First-principles data

Crystal	System	Method	Remark	Electron affinity [eV]
InTe	sheet, two layers, parallel, Te over a hollow	optB86b-vdW	doubtful	4.22
SnBiSbS4	sheet	LDA	doubtful	5.45
ordered In0.5Ga0.5Te	2D sheet	HSE06@PBE	doubtful	3.71
PbI2	sheet	revPBE+D3	-	3.67
molybdenum disulfide (MoS2)	2D sheet, two layers, parallel, S over a hollow	LDA	doubtful	4.25
InGaSe2	sheet, two layers, turned 180°, Se over Se	PBE0@PBE	doubtful	4.02
WSSe	2D sheet, two layers, parallel, S over Se	LAK	doubtful	3.18
HfSe2	sheet	PBE+D3(BJ)	-	4.95